Calculated properties

## AcCd2BiO6 in R3, -3.6% biaxial strain in the (0001) plane, other dimensions held
mBJ results
directionally averaged hole effective mass (harmonic mean): 2.822 m0

## gamma′-Ni3Al
EAM (force field) results
polycrystalline longitudinal elastic wave velocity vl: 4.976 km s⁻¹
aggregate shear-wave velocity VS: 2.501 km s⁻¹
Debye temperature derived from elastic moduli: 363.6 K
experiment: Debye temperature 467 K (Cu3Au type, calorimetric, from fit over 10 to 15 K, heat capacity)

## ScCr2AlO6 in R3, +1.6% uniaxial strain along [0001]
HSE06 results
largest on-site spin moment: 2.619 μB

## Co6LiZnGa4 in I4/mmm, +0.5% biaxial strain in the (100) plane
r2SCAN+SOC results
DOS near EF (about ±0.4 eV): 0.659 states/eV per atom

## CuNiSbS3 in P212121, -1% biaxial strain in the (001) plane
PBEsol results
strain energy per atom: 1.124 meV atom⁻¹
average in-plane stress (tensile positive): -0.965 GPa

## In3GaP2Sb2 in Amm2
LDA results
remark: doubtful: it includes the strain energy of another functional's geometry
ΔEf: -0.10 eV atom⁻¹

## In4Al2N5Sb in P3m1
TPSS results
DOS near EF (about ±0.4 eV): 0.135 states/eV per atom

## TiCoAgAl in I-4m2
EAM (force field) results
lowest optical-branch frequency at the BZ center (negative for an imaginary mode): 139.8 cm-1

## Mn2Pd3Ge in P-3m1, at 6 GPa
r2SCAN results
magnetic moment per atom: 1.48 μ_B/atom

## ordered Sb2S0.5Se2.5 in C2/m
r2SCAN results
ΔEf: -0.21 eV atom⁻¹

## Ti8Ni in I4/mmm
r2SCAN results
DOS near EF (about ±0.2 eV): 1.656 states/eV per atom

## CoPt4Ni3Si4 in Pm
SevenNet-0 (machine-learned potential) results
ΔEf: -0.62 eV atom⁻¹